First-principles data

When CaHf2Pd3 (P4/mmm, #123) is calculated with r2SCAN meta-GGA, the unscreened plasma energy of the conduction electrons is 4.77 eV, the lowest unscreened intraband plasma energy over electric-field directions is 3.17 eV, the first (lowest) plasmon energy is 11.51 eV, the −Re(ε)/Im(ε) at a wavelength of 633 nm is 0.29, the total solar absorptance of an opaque surface is 42 % and the fraction of daylight transmitted by a 10-nm-thick film is 44 %.
We ran r2SCAN+rVV10 on Sr6Sb2AsP (P21/c) and found that its elastic constant C44 is 20.0 GPa, its elastic constant C55 is 13.8 GPa, its elastic constant C66 is 21.2 GPa, its elastic constant C15 is -0.1 GPa, its elastic constant C25 is -0.6 GPa and its elastic constant C35 is 0.8 GPa.